Calculated properties

Task: estimate the r2SCAN result for an ordered alloy with Sc on 1 of 4 Al sites in AlN (space group P63mc) (wurtzite structure, neutral Al3ScN4 cell of symmetry P3m1, Sc fills whole (0001) planes, in tension along [0001], other stresses relaxed).
Answer: stored elastic energy at 1% elongation 0.9 meV per atom, stored elastic energy at 2.5% elongation 5.8 meV per atom, stored elastic energy at 5% elongation 24.0 meV per atom, stored elastic energy at 7.5% elongation 54.7 meV per atom, stored elastic energy at 10% elongation 96.9 meV per atom and stored elastic energy at 12.5% elongation 148.5 meV per atom